Formula; Space group; Theory; Volume per atom [A^3/atom]
Hf5Ni3; P4/mmm; vdW-DF3-opt2; 17.0